Computed values

## Pt(acac)2/O2 thermal ALD of Pt on the Pt(111) substrate with an extra NH3 step ending each cycle, doses: 10 Pa for 2 s then 100 Pa for 10 s then 100 Pa for 10 s, with 5 s purges, acac: acetylacetonate
a mean-field microkinetic model on rev-vdW-DF2 (worse than guessing on published processes) results
remark: this model missed its lab check; the model has no sink for the precursor's carbon, so any that stays limits growth; no growth of Pt, with solid C favoured; that may be false, as this functional puts deposition too far uphill
net Pt growth per cycle (100 °C): 0.14 atoms/nm²